First-principles data

With r²SCAN+rVV10, we obtain for the (21-30)-oriented 180° domain wall in MgSe with the wurtzite structure (array of kinks spaced 2.5 cells apart on an IDB*, wall moves as the kinks move, +3% equibiaxial strain in the (0001) plane) a mean bond length of Mg (inside a domain) of 2.597 Å, a mean bond length of Mg (at the wall) of 2.598 Å and a mean bond length of Mg (at the moving wall's transition state) of 2.615 Å.